Calculated properties

| Formula | Case | Functional | Remark | Result |
|---|---|---|---|---|
| bare Pt(111) | reaction OMe* → O* + CH3* (ligand's decomposition on a metal; following MeOH → OMe* + H), 1.07 nm² cell | RPBE//r2SCAN+rVV10 | not checked against measurements; its electronic state is in doubt | reaction energy -0.08 eV |
| elementary step CH₃CHCH₂N(CH₃)CH₃* + * → CH₃CHCHN(CH₃)CH₃* + H* on Ni₂Al₃(101̄1) with Al termination | - | r2SCAN+rVV10//rev-vdW-DF2 | not checked against measurements | reaction energy (each species adsorbed separately) -0.07 eV |
| α-cristobalite SiO2(101) with 4.9 single silanols per nm² | reaction O-SiH2(NEt2)* + O → O-SiH2(NEtCHMe)* + OH (hydrogen abstraction by a radical; following O-H* + SiH2(NEt2)2 → O-SiH2(NEt2)* + HNEt2; the grafted Si is bonded to one O of the surface), 1.63 nm² cell | RPBE//r2SCAN+rVV10 | not checked against measurements | reaction energy (from the separated reactants to the separated products) -0.74 eV |
| reaction Al(dmap)Cl* → Al(dmap)* + Cl* on Al/Cu-terminated θ-CuAl2(101) | dmap: 1-dimethylamino-2-propoxide | r2SCAN+rVV10//rev-vdW-DF2 | this method puts whole depositions too far uphill | reaction energy (each species adsorbed separately) 0.19 eV |
| fluorinated wurtzite ZnO(10-10), with 11.9 F per nm² | ligand transfer F* + TiBr4 → Br* + TiFBr3, which hands Br to a top Zn atom (originally bonded to 4 F and 1 O), 1.34 nm² cell | rev-vdW-DF2//r2SCAN+rVV10 | not checked against measurements; the surface is metastable, as it has a lower form | reaction energy (from the separated reactants to the separated products) -0.87 eV; reaction energy (from the separated reactants to the adsorbed products, before desorption) -1.28 eV; desorption energy of the gaseous product 0.42 eV |
| hydrogenated amorphous silicon carbonitride (SiCN:H) with 21% H (modelled as Si46N32C26H28) | reaction Si-N + HCl → Si-Cl + H-N of one molecule with one Si-N bond, lowest found in a search over such bonds | r2SCAN+rVV10 | this method missed its lab check on reaction energies; the glass is a bond-switching model; this glass's gap and easiest reactions may be those of defects | reaction energy (from the free gas and the empty glass, negative if favourable) -1.50 eV |
| Si(110), with one H on each top Si atom | etch step Cl(g) → Cl (on the site's own Si), with the surface's Si-Si parted (the first reaction of Cl• near the Si-Si chain bond of (*Si)(*SiH)2SiCl), 1.25 nm² cell | RPBE//r2SCAN+rVV10 | not checked against measurements; without the halogen atom's spin-orbit coupling | reaction energy (from the separated reactants to the product) -1.37 eV |
| AlH(CH₃)₂* dissociation to Al(CH₃)₂* and H* on the Al/Sc-terminated Al₃Sc(111) surface at a preadsorbed I coverage of 5.2 nm⁻² | A = 1.16 nm² | rev-vdW-DF2 | this method puts whole depositions too far uphill; an adsorbed state may be short-lived; the layer rearranges into a higher form than its reference, and a lower one may exist | reaction energy (each species adsorbed separately) -0.30 eV |
| dissociation of adsorbed Ir(EtCp)(cyclo[CCH₂CH₂CHCHCH₂CH₂CH]) into adsorbed Ir(EtCp) and adsorbed cyclo[CCH₂CH₂CHCHCH₂CH₂CH] on iridium(100) | - | rev-vdW-DF2 | this method puts whole depositions too far uphill; an adsorbate's ring lies on the surface, and has nearly left its metal | reaction energy (each species adsorbed separately) -0.21 eV |
| conversion of Ru(cyclo[C(CH₂CH₂)CHCHCHCH])* to Ru* and cyclo[C(CH₂CH₂)CHCHCHCH]* on RuAl(110) with both Al and Ru in the terminating layer | - | optB88-vdW//rev-vdW-DF2 | this method puts whole depositions too far uphill | reaction energy (each species adsorbed separately) 0.70 eV |
| (0001) surface of fluorinated α-Al₂O₃, 10.2 F atoms/nm² | ligand transfer F* + BCl3 → Cl* + BFCl2, which hands Cl to a top Al atom (originally bonded to 2 O and 2 F; already with 2 Cl in place of as many F), cell area 1.37 nm² | RPBE//r2SCAN+rVV10 | not checked against measurements; the ligand ends on another atom; the starting surface has a lower form | reaction energy (from the separated reactants to the separated products) -0.28 eV |
| the reaction Ta(NH3)Cp2* → Ta(NH2)Cp2* + H* on N-terminated ε-TaN(10-11) | - | optB88-vdW//rev-vdW-DF2 | this method puts whole depositions too far uphill | reaction energy (each species adsorbed separately) -1.44 eV |
| the reaction Rh(C2H4)2(acac)* → Rh(C2H4)(acac)* + C2H4* on Rh(100) | acac: acetylacetonate | optB88-vdW//rev-vdW-DF2 | this method puts whole depositions too far uphill | reaction energy (each species adsorbed separately) -0.92 eV |
| otherwise Cl-passivated Ge(001)-2×1 surface | reaction SnCl2(g) → SnCl2* (addition to dangling bonds; the Sn atom bridges the two sites) at the two atoms of one dimer (bare Ge and bare Ge), surface supercell of 2.56 nm² | HSE06-D3(BJ)//r2SCAN+rVV10 | not checked against measurements | reaction energy (from the separated reactants to the product) -1.06 eV |
| the reaction HI* → H* + I* on Mo(110) precovered with 2.9 (CH3)3CN per nm² | 1.75 nm² cell | rev-vdW-DF2 | not checked against measurements | reaction energy (each species adsorbed separately) -2.62 eV |
| clean NiO(100) | etch step CF3I(g) → CF3 (near the surface, with no covalent bond to it) + I (on 2 Ni) (CF3I breaking its C-I bond), cell area 1.38 nm² | HSE06-D3(BJ)//r2SCAN+rVV10 | not checked against measurements; no Hubbard U; the product is barely a minimum | reaction energy (from the separated reactants to the product) 1.17 eV |
| reaction Hf(MeCp)2(CH3)* → Hf(MeCp)(CH3)* + (MeCp)* on Si-terminated HfSi(210) (axes b < c < a) | - | optB88-vdW//rev-vdW-DF2 | this method puts whole depositions too far uphill | reaction energy (each species adsorbed separately) -0.46 eV |
| the reaction Al(C2H5)Cl* → AlCl* + C2H5* on Al-terminated NiAl(100) | - | r2SCAN+rVV10//rev-vdW-DF2 | this method puts whole depositions too far uphill | reaction energy (each species adsorbed separately) -0.55 eV |
| β-Si₃N₄(0001) slab covered with 6.0 F/nm² and 6.0 NH/nm² | etch step (*N)2SiF2 + HCl(g) → (*N)SiClF2 + *NH (HCl breaking the Si-N back bond; once the site has reacted with 1 HF; the site also has a dative bond to *NH2), in-plane cell area of 1.50 nm² | r2SCAN+rVV10 | not checked against measurements; other bonds change too | reaction energy (from the separated reactants to the product) -1.03 eV; reaction energy (from the separated reactants to the product, at the best site found) -1.12 eV |
| amorphous SiO₂ with one OH group per six Si atoms (Si₃₆O₇₅H₆ model) | reaction Si-O + HBr → Si-Br + H-O of one molecule with one Si-O bond, breaking one 1.63 Å bond, chosen for its low saddle-point energy, between an attacked Si with 4 O ligands and a leaving O linking 2 Si at an angle of 136° | rev-vdW-DF2 on r2SCAN+rVV10 geometries | the same calculation in r2SCAN+rVV10 missed its lab check on reaction energies; the glass is a bond-switching model | reaction energy (from the free gas and the empty glass, negative if favourable) 0.21 eV |
| amorphous SrTiO₃ network | reaction Ti-O + H2 → Ti-H + H-O of one molecule with one Ti-O bond, one representative 1.74 Å bond forming angles of 111°, 127° and 142° at O, with 5 O ligands on the attacked Ti and 1 Ti and 3 Sr on the leaving O | rev-vdW-DF2 on r2SCAN+rVV10 geometries | the same calculation in r2SCAN+rVV10 missed its lab check on reaction energies; a learned potential made the glass; other bonds change too; the search is unsure in glasses with a metal; reducing the cations instead may be far more favourable; the attacked bond doesn't fully break | reaction energy (from the free gas and the empty glass, negative if favourable) 0.86 eV |
| the reaction HI* → H* + I* on Si-terminated tetragonal WSi2(112) precovered with 14.5 O per nm² | 1.24 nm² cell | rev-vdW-DF2 | not checked against measurements; the surface itself rearranges; the layer rearranges into a lower form than its reference; the layer has a lower arrangement that the search missed; may include a further rebuilding of the surface | reaction energy (each species adsorbed separately) -0.75 eV |
| Si₃H₈* ⟶ SiH₃SiH₂SiH₂* + H* on a 5.1 nm⁻² F-precovered, Si-terminated PtSi(011) surface (b < a < c) | A = 1.58 nm² | RPBE//rev-vdW-DF2 | not checked against measurements; it may split as it lands | reaction energy (each species adsorbed separately) 0.21 eV |
| α-AlF₃(011̄2) (CN = 5 site) | ligand transfer F* + GaCl3 → Cl* + GaFCl2, which hands Cl to a top Al atom (originally bonded to 5 F), cell area 1.92 nm² | HSE06-D3(BJ)//r2SCAN+rVV10 | not checked against measurements; the ligand ends on another atom | reaction energy (from the most strongly bound state found to the separated products) 2.56 eV |